crystal; space group; case; experimental value; method; result
FeCoPt2; P4/mmm; -; -; HSE12s; volume 14.2 Å³ per atom
L12 Fe3Pt; Pm-3m; -1.2% biaxial strain in the (110) plane; unstrained Fe3Pt (Cu3Au type, Pm-3m): saturation moment per atom 2.24 μB (0 K, ordered state); TM; net magnetization 2.16 μ_B/atom
KS2Sc; P-3m1; -; -; LDA; Debye temperature ΘD from the average sound velocity 415.2 K
GaPtZr4; I422; -; -; HSE06; lowest zone-centre optic mode frequency (negative when imaginary) 55.86 cm^-1